Compound  Symmetry  System  Method  Remark  Result  measured
α-Si3N4  -  +1.5% [1-100] uniaxial strain  PBEsol  doubtful  hole eff. mass (directional harmonic avg.) 1.341 m0  -
GaAl2N3  P3m1, No. 156  ε_biax = +1% in the (0001) plane  PBE  -  hole eff. mass (directional harmonic avg.) 0.736 m0; strain energy E_s 2.738 meV per atom; average in-plane stress (tensile positive) 4.103 GPa  -
NaCu3O2  R-3m  -  PBE  -  hole eff. mass (directional harmonic avg.) 0.903 m0  -
TiO2  P3221, No. 154  +1.6% [1-100] uniaxial strain  r2SCAN  doubtful  hole eff. mass (directional harmonic avg.) 1.751 m0  unstrained TiO2 (anatase, I41/amd): hole mass = 0.8 m_e (298 K)